First-principles data

Compound  Symmetry  Case  Functional  Result
Rb3CeV2O8  P-3m1  -  hybrid DFT (HSE06)  theoretical band gap E_g 2.69 eV
SrGa2I8  C2/m, #12  -  r2SCAN+rVV10  effective mass of electrons 0.67 m_0
NbMo4  C2/m, #12  -  DFT (r2SCAN)  44 component of the elastic stiffness tensor in Voigt notation 125 GPa; 55 component of the elastic stiffness tensor in Voigt notation 139 GPa; 66 component of the elastic stiffness tensor in Voigt notation 119 GPa; 15 component of the elastic stiffness tensor in Voigt notation 16.2 GPa; 25 component of the elastic stiffness tensor in Voigt notation -31.5 GPa; 35 component of the elastic stiffness tensor in Voigt notation 14.1 GPa
Sr3Zn4  Immm  -  DFT (r2SCAN)  N(E_F) 0.90 per eV per atom
Ra2MgB6O12  R-3, #148  -  r2SCAN + SOC  spin splitting ΔE_VB 0.00 meV; spin-splitting coefficient α_VB 0.00 eV Å; CB spin splitting 0.00 meV; conduction-band spin-splitting coefficient α 0.00 eV Å
Gd6RuCl10  P-1, #2  recoil-free γ-ray resonance absorption by ruthenium-99  r2SCAN+rVV10  Ru isomer shift relative to Ru metal 0.66 mm/s; nuclear quadrupole coupling constant of ruthenium -1.53 mm/s; EFG V_zz (Ru) -19.8 ×10²¹ V/m²; ruthenium electric field gradient (EFG) asymmetry parameter 0.18
LuZn12  I4/mmm  -  DFT (r2SCAN)  bulk modulus B 97 GPa
Ti2CrIr2PdAl2  P-4m2, #115  -  DFT (r2SCAN)  fractional change in magnetic moment per fractional change in volume 3.09; hydrostatic bulk modulus 195 GPa
Rb2Li2TiSe4  P42/mcm, #132  -  r2SCAN+rVV10  formation energy -1.47 eV atom⁻¹
LaAg2Zn3  Cmcm, #63  -  DFT (r2SCAN)  per-atom electron population of the occupied Zn(3d) states 10; E_F-referenced center of mass of the occupied Zn 3d partial DOS -7.47 eV
Ca4MgSi2N6  Fddd  -  DFT (r2SCAN)  11 component of the elastic stiffness tensor in Voigt notation 275 GPa; 12 component of the elastic stiffness tensor in Voigt notation 42.8 GPa; 13 component of the elastic stiffness tensor in Voigt notation 36.7 GPa; 22 component of the elastic stiffness tensor in Voigt notation 191 GPa; 23 component of the elastic stiffness tensor in Voigt notation 67.0 GPa; 33 component of the elastic stiffness tensor in Voigt notation 205 GPa
RbHgGaF6  P312, #149  -  DFT (r2SCAN)  nearest-neighbour Ga–F distance 1.90 angstrom; nearest-neighbour Hg–F distance 2.31 angstrom; nearest-neighbour Rb–F distance 2.82 angstrom